DFT results

ordered In$_{0.4}$Al$_{0.6}$As$_{0.6}$Sb$_{0.4}$ [No. 44]
functional: EV93
directional harmonic mean hole mass ⟨1/m$_h$*⟩⁻¹: 0.183 m_e

ZrW2S6 [C2/m]
functional: r2SCAN+SOC
DOS within ~0.2 eV of E$_F$: 0.276 states/eV per atom

Ba$_2$MgSb$_2$ [No. 36]
functional: PET-MAD-S 1.6 (machine-learned potential)
V/N: 38.6 A^3/atom

ordered CuAlSe$_{0.5}$S$_{0.5}$Te [No. 5]
functional: DFT (PBEsol)
S-wave velocity of the polycrystalline material: 2.379 km s⁻¹
Debye temperature Θ$_D$ from the average sound velocity: 278.7 K

Ca$_2$CuAuN [No. 123]
functional: DFT-LDA
DOS within ~0.2 eV of E$_F$: 0.412 states/eV per atom

LuScZnIn [No. 139], (110) biaxial strain, ε$_∥$ = +3%, ε$_⊥$ = 0
functional: DFT (PBEsol)
remark: without LO-TO splitting
ω$_{max}$(Γ): 189 cm-1

La3GaO [Pm-3m]
functional: DFT-LDA
DOS within ~0.4 eV of E$_F$: 0.582 states/eV per atom

Cu7Ge [Fm-3m]
functional: vdW-DF3-opt1
remark: doubtful: the k-mesh, or the interpolation on it, may be too coarse
DOS within ~0.2 eV of E$_F$: 0.270 states/eV per atom